DFT results

With HSE06 + a hydrogenic model with r²SCAN's band mass, we obtain for copper incorporated on the lead sublattice (Cu_{Pb}) in rock-salt PbSe [Fm-3m] (remark: spin-orbit coupling matters here, and is left out; less sure for a partly filled d or f shell; this method missed its lab check) a (0/−) level relative to the valence band maximum of 0.00 eV and a (0/−) level's depth below the conduction band minimum of 0.72 eV.

With optB88-vdW//rev-vdW-DF2, we obtain for the step HCOOH* → HCO* + OH* on the (211) surface of rhodium precovered with 1.7 (Cp) per nm² (periodic surface cell of 1.78 square nanometres) (remark: the same calculation in rev-vdW-DF2 missed its lab check on clean surfaces' barriers; the search may have missed a lower arrangement of the layer) an E_a from the adsorbed reactant of 0.61 eV and an activation barrier for the back reaction starting from separately adsorbed products of 1.15 eV.

With PBEsol, we obtain for a Σ7 (321)[-111] symmetric tilt boundary in fcc Al doped substitutionally with Ga (GB doped with 1 Ga per 0.30 nm², tension along z (GB normal) at 0 K, ε_xx = ε_yy = 0, 52-site bicrystal, min. width 4.9 Å, inter-GB distance 14 Å, ε_zz referred to the undoped bicrystal length, σ_zz > 0 for tension) (remark: not fully relaxed; a rearranged structure's, as it has already given way in part) a σ_n at ε = 22.5% of 6.0 GPa and a σ_n at ε = 30% of 6.4 GPa.

Calculations on P on Si's site next to Ti on Si's site in 4H-SiC [P63mc] (4H polytype, charge 0, C1 symmetry) with RPBE at r²SCAN's lattice yield a mean separation of the defect's phosphorus atom from 2 neighbouring carbon atoms of 1.799 Å.

Calculations on an N atom (in C16H40N4Ta; bonded to C and Ta) of reacted Ta(NtBu)(NEt2)3 (turned into C16H40N4Ta (with H from the slab, on O)) on HfO2(-111) (monoclinic, hydroxylated, 2.3 terminal OH nm⁻² + 2.3 bridging OH nm⁻²) (θ = 0.57 nm⁻²) with r²SCAN+rVV10 (remark: other products may be lower) yield a bond distance R(N–C) of 1.44 Å, a bond distance R(N–Ta) of 1.80 Å and a vertical distance above the highest heavy atom of the adsorbate-free surface of 4.1 Å.

With PBE0-D3(BJ) on r²SCAN+rVV10 geometries, we obtain for the reaction Ti-O + HBr → Ti-Br + H-O of one molecule with one Ti-O bond in a-TiO2 (one site selected for a low-lying transition state and product, d(Ti–O) = 2.08 Å, ∠Ti–O–Ti = 143°, attacked Ti with 5 O neighbors, leaving O with 2 Ti) (remark: the same calculation in r2SCAN+rVV10 missed its lab check on reaction energies; a learned potential made the glass; other bonds change too; the search is unsure in glasses with a metal; the molecule falls apart with no barrier; the attacked bond doesn't fully break) an energy of the product minus that of the free molecule plus the empty glass of -0.62 eV.

With PBEsol, we obtain for the solute Co on the (100) surface of Cu [Fm-3m] (unreconstructed, with the step along [011], on the vicinal (9 -1 1) surface with terraces 11.4 Å wide, one Co per 7.6 Å of step, with Co in place of a top-layer Cu atom at the step's foot) a Δz above the unrelaxed step-edge atoms of -1.79 Å, a Δx from the unrelaxed step edge (+x towards the lower terrace) of 1.25 Å and a minimum Co-Cu distance of 2.45 Å.

With r2SCAN, we obtain for osmium diffusing by the vacancy mechanism in NbSi2 [P6_222] (substitutional on the Nb site, paired with V_Nb) (remark: not checked against measurements) an E_b(solute–vacancy), with E_b > 0 for attraction of 0.48 eV.

Calculations on the band of the O-C stretch of CH3 bonded to O (the 2nd highest in wavenumber of 3 such; one mode per cell) at the reacting site before the step O-Hf(OMe)3* → O-HfH(OMe)2* + H2C=O (earlier: Hf(OMe)4 monomer binds at O-H and loses OMe as MeOH) on α-cristobalite SiO2(101) with 4.9 single silanols per nm² (1.6 nm² cell) with r²SCAN+rVV10 (remark: such values missed their lab check in r2SCAN+rVV10) yield a harmonic frequency of 1108 cm^-1.

With rev-vdW-DF2, we obtain for adsorbed CH3CH2I → adsorbed C2H5 + adsorbed I on Ru(0001) bearing 3.1 Me-amd ligands per nm² (1.59 nm² cell, Me-amd: N,N'-dimethylacetamidinate) (remark: this method missed its lab check on clean surfaces' barriers) an E_a from the adsorbed reactant of 0.29 eV and an activation barrier for the back reaction starting from separately adsorbed products of 1.56 eV.

Calculations on one impact of a neutral 35 eV Ar atom on rearranged amorphous Si3N4 with F and NH (incidence normal to the surface, impact site 0.1 Å from the uppermost Si atom, passing 0.69 Å from F sitting 0.6 Å above the top and 0.10 Å from Si sitting 0.8 Å below the top, target at 0 K, taken at the strongest force on the projectile) with r²SCAN molecular dynamics (remark: one trajectory, not a mean; a learned potential made the glass) yield a force acting on the projectile of 33.6 eV/Å, a distance between the projectile and the nearest F atom of 1.52 Å and an instantaneous penetration depth of the projectile from the topmost host atom (negative above it) of -1.71 Å.

With r²SCAN+rVV10, we obtain for a polar Pca2_1 Hf0.5Zr0.5O2(001) slab between the O faces of two IrO2(100) electrodes shorted together (8 cation planes thick, ordered alloy, rutile IrO2 strained to fit the film, abrupt single-domain model, polarization counted from cubic fluorite, with 1 O added for each outermost cation at its top interface, polarized toward the top interface) (remark: not checked against measurements; carriers spilled into the film in r2SCAN+rVV10, so barriers and fields reflect a pinned band edge, not the interface) an out-of-plane polarization at the film center normalized to the bulk value of 121 %.

With r2SCAN, we obtain for CuBe [Pm-3m] (pure shear stress on the (110) plane in the [1-11] direction) a relative volume change at 1.4% shear strain of 0.0 %, a relative volume change at 3.5% shear strain of 0.0 %, a relative volume change at 7% shear strain of 0.2 %, a relative volume change at 10.5% shear strain of 0.3 %, a relative volume change at 12.2% shear strain of 0.5 % and a relative volume change at 14% shear strain of 0.6 %.

Calculations on the band of the Al-O stretch of O bonded to Al, C and two Mo (mixed with the skeletal bend at O bonded to Al, C and two Mo; skeletal bend at Mo bonded to Al, 10 Mo and O; the higher in wavenumber of 2 such; one mode per cell) at the reacting site after the step AlMe2(OiPr) → AlMe(OiPr)* + Me* on pristine Mo(110) (slab model with a cell area of 1.1 nm²) with r²SCAN+rVV10 (remark: not checked against measurements; the product may have lower forms) yield an out-of-plane IR intensity per cell of 0.4 km/mol.

With optB88-vdW//rev-vdW-DF2, we obtain for the reaction Ni(CH2CHCH2)(Cp)* → Ni(CH2CHCH)(Cp)* + H* on Al-terminated Ni2Al3(10-11) (remark: this method puts whole depositions too far uphill) an energy of reaction with all species adsorbed separately of -2.44 eV.

With PBEsol, we obtain for randomly placed interstitial C atoms in CoSi [P213] (6.2 per 100 lattice sites, begun with parallel moments) (remark: the interstitials may not be on their most stable site; a cell changed shape, which a film might not allow; not fully relaxed) a density of states at the Fermi level of 0.35 states/(eV atom).

With DD-PBE0 on HSE06 geometries, we obtain for hafnium incorporated on the aluminum sublattice next to magnesium incorporated on the aluminum sublattice (Hf_{Al}–Mg_{Al}) in theta-Al2O3 [C2/m] (charge +1, spin 1/2, on the Al site with 6 O at a mean 1.93 Å and the Al site with 6 O at a mean 1.93 Å, about C1 symmetry, nucleus: Mg with 6 O at 1.97 to 2.09 Å, part of the defect, 2.08 Å from the atom with the most spin) (remark: HSE06, which gave the structure, may spread the hole too far; the isotropic part lacks core polarization) an A_iso(²⁵Mg) of 1.96 MHz and a ²⁵Mg axial hyperfine parameter b (A∥ = a + 2b) of -0.28 MHz.

Calculations on boron incorporated on the magnesium sublattice next to gallium incorporated on the magnesium sublattice (B_{Mg}–Ga_{Mg}) in MgO (charge +1, spin 1/2, about Cs symmetry, nucleus: O with 5 Mg at 1.97 to 2.05 Å, 2.76 Å from the atom with the most spin) with r²SCAN on HSE06 geometries (remark: this charge is never the stable one) yield a ¹⁷O NQCC of 1.51 MHz and a Voronoi spin population of the atom of 0.040 electrons.

Calculations on a vacancy on the Ga sublattice at the As core of the perfect 60° dislocation in GaAs [F-43m] (Burgers vector 1/2⟨110⟩, line along ⟨110⟩, glide plane (111), core structure: glide set, with a 5/7 ring and a single period, one defect per 16.0 Å of line) with dielectric-dependent r²SCAN hybrid on r²SCAN geometries (remark: the same calculation in r2SCAN missed its lab check in Si; includes the potential of a charged line, which depends on the cell) yield a dislocation binding energy with the Fermi level at the middle of the band gap, positive if attractive, defect charge -2 in the bulk and +1 at the dislocation core of 1.95 eV.

With HSE06, we obtain for antisite indium on the phosphorus sublattice (In_{P}) in InP (most stable configuration of each charge state) (remark: the spin is unsure) a relaxation volume in charge state 0 of 19.3 Å^3, a lowest (most negative or least positive) strain derivative of the formation energy among defect orientations, (001) biaxial tension, q = 0 of -102 meV/%, a largest (most positive or least negative) strain derivative of the formation energy among defect orientations, (001) biaxial tension, q = 0 of -65 meV/%, a strain sensitivity of the defect formation energy under [110] uniaxial tensile stress, signed minimum over orientations (q = 0) of -79 meV/% and a maximum ∂E_form/∂ε over orientations, uniaxial tension along [110] with lateral relaxation, charge state 0 of -21 meV/%.

With r²SCAN with HSE06 band edges, we obtain for an interstitial potassium atom (K_{i}) in ZnSe (at the chemical-potential limit giving the lowest formation energy, Δμ(K) = -1.4 eV (elemental reference)) (remark: a lower state may be missing; not checked against measurements) a formation energy in the +1 charge state with the Fermi level at the valence band maximum of 1.44 eV and a defect formation energy at mid-gap of 2.65 eV.

With LC-ωPBE-D3(BJ)/SMD//B3LYP-D4 with no outer waters, we obtain for the aqueous half-reaction [WOF3(OH)(H2O)]⁻ + H⁺ + e⁻ → [WF3(OH)2(H2O)]⁻ (remark: the same calculation in ωB97M-V/SMD missed its lab check; the method's mean absolute error on like measurements is 0.44 V; a species may have a lower form) a standard electrode potential relative to the standard hydrogen electrode (SHE) of -0.91 V.

Calculations on the gas-phase ligand exchange Pt(acac)2 + SiH2I2 → Pt(acac)I + SiH2IOC(CH3)(CHC(CH3)(O)) (acac: acetylacetonate) with transition-state theory with Eckart tunneling on r²SCAN-D4//ωB97X-D3(BJ) (remark: not checked against measurements; a lower saddle may exist; the pair may be trapped as a complex) yield a log10 rate constant (cm3 molecule-1 s-1, 100 °C, high-P limit) of -31.2, a log10 rate constant (cm3 molecule-1 s-1, 200 °C, high-P limit) of -27.8, a log10 rate constant (cm3 molecule-1 s-1, 300 °C, high-P limit) of -25.6 and a log10 rate constant (cm3 molecule-1 s-1, 400 °C, high-P limit) of -24.0.

Calculations on a Zn atom (with a share of the trapped electrons; neighbours O at 1.94, 1.98 and 2.02 Å; nearest metal Zn at 2.42 Å; 2.9 Å from the defect) at an O vacancy holding one H (charge -1; as H on metal; the missing O was bonded to 3 In and 2 Zn; nearest metals In at 1.8 Å, Zn at 2.1 Å, In at 2.3 Å, In at 2.8 Å and Zn at 2.9 Å) in In-Zn-O in the amorphous phase (In:Zn at. ratio 1:2) with r2SCAN (remark: a learned potential made the glass; it may ionize in a larger cell; metals trap two of the electrons, and in HSE06 such forms are almost never as stable as charge +1) yield an increase in s-electron count within the atomic sphere relative to the same atom without the defect of 0.10.